Simulation summary

fluorinated wurtzite ZnO(0001), with 5.6 bridging F per nm², etch step *ZnF2 + *O + HF(g) + H2O(g) → *ZnF2-F + *O-H + H2O(g), where F is shared with Zn and Zn (HF splitting its H-F bond over ZnF2 and O, with H2O as the proton's relay), 1.08 nm² cell by r²SCAN+rVV10 (remark: the polar slab has an unscreened field) -> Bader charge of the reacting Zn at the TS 1.41 e, Bader charge of the reacting F at the TS -0.78 e